First-principles data

Within r²SCAN, strontium calcium hafnium nitride (SrCaHf2N4) (space group P4mm, tetragonal) is found to have a ΔE_f of -1.61 eV/atom.
Within r2SCAN+D3(BJ), indium gallium sulfide (InGaS3) (space group Cmc21, orthorhombic) (-0.75% biaxial strain in the (010) plane) is found to have a lowest Γ-point phonon frequency excluding acoustic modes (imaginary reported as negative) of 42.39 1/cm.
Within DD-RSH-CAM, CdMgSSe (space group P3m1, trigonal) is found to have a theoretical minimum direct band gap of 3.458 eV.
In4N2PAs (space group I-4, tetragonal) was studied in vdW-DF2, where its lowest Γ-point phonon frequency excluding acoustic modes (imaginary reported as negative) equals 67.90 1/cm.
NiCuAl2 intermetallic (space group I-4m2, tetragonal) was studied in PBEsol, where its C13 equals 100.5 GPa, its C33 equals 240.5 GPa, its C44 equals 82.09 GPa and its ν_VRH equals 0.339.
Within PET-OMAD-S (machine-learned potential), strontium calcium zirconium nitride (SrCaZr2N4) (space group P4mm, tetragonal) is found to have a ΔE_f of -1.47 eV/atom.
Rb2Sb2SSe3 (space group P1, triclinic) was studied in r2SCAN+D3(BJ), where its electron effective mass equals 0.53 m_0.
lithium calcium bromide (LiCaBr3) (space group R3c, rhombohedral) was studied in PBEsol, where its static dielectric constant ε_0 equals 8.7.
Within vdW-DF-cx, sodium lead iridium hydride (NaPbIrH6) (space group F-43m, cubic) (remark: without LO-TO splitting) is found to have a highest phonon wavenumber at q = 0 (without LO–TO splitting) of 1976 1/cm.
platinum lead germanide (Pt10PbGe) (space group P-1, triclinic) was studied in HSE12, where its volume per atom equals 15.8 Å³ per atom.
hafnium gallium carbide (Hf2GaC) (space group R-3m, rhombohedral) was studied in PET-MAD-S 1.6 (machine-learned potential), where its Voigt–Reuss–Hill shear modulus equals 95.16 GPa, its E_Hill equals 231.7 GPa, its C11 equals 297.2 GPa, its C12 equals 65.46 GPa, its C13 equals 48.42 GPa and its C33 equals 311.9 GPa.
magnesium zinc oxide (MgZnO2) (space group C2/m, monoclinic) was studied in PBEsol on HSE06 bands + spin-orbit coupling, where its isotropic average of the electron mobility at room temperature equals 261.7 cm²/(V s), its electron mobility along the stress direction at room temperature equals 256.6 cm²/(V s) and its average electron mobility perpendicular to the stress at room temperature equals 264.2 cm²/(V s).
Within sX-LDA, CdNiC2O6 (space group R-3, rhombohedral) is found to have a net magnetization of 0.20 Bohr magnetons per atom.
Al2Sn3SiO11 (space group P1, triclinic) was studied in optB88-vdW (remark: doubtful: it includes the strain energy of another functional's geometry), where its ΔE_f equals -2.18 eV/atom.
YScIn2N4 (space group P4/mmm) (+3.6% biaxial strain in the (001) plane) was studied in rSCAN, where its theoretical E_g equals 0.00 eV.
CaZn2PBr3 (space group Pm, monoclinic) was studied in evGW@r2SCAN, where its theoretical E_g equals 3.92 eV.